Calculated properties

HSE06 run on germanium, As–vacancy pair (E center) (As_Ge–V_Ge), at the measured lattice, charge -2, spin 1/2, about Cs symmetry, nucleus: Ge with 4 Ge at 2.45 to 2.46 Å, 4.31 Å from the atom with the most spin, mean of 2 alike (remark: probably depends on the cell's size; sensitive to the k-mesh; the isotropic part lacks core polarization) finished: principal ⁷³Ge hyperfine value (smallest in size) = -3.21 MHz, principal ⁷³Ge hyperfine value (middle in size) = -3.28 MHz, principal ⁷³Ge hyperfine value (largest in size) = -6.36 MHz